Calculated properties

Task: estimate the r2SCAN on HSE06 geometries result for Zr at the Hf position paired with S at the O position in monoclinic HfO2 [P21/c, #14] (charge -1, spin 1/2, on the O site with 3 Hf at a mean 2.08 Å, about C1 symmetry, nucleus: Hf with 7 O at 2.05 to 2.25 Å, 3.49 Å from the atom with the most spin).
Answer: net spin within the atom's Voronoi cell 0.015 electrons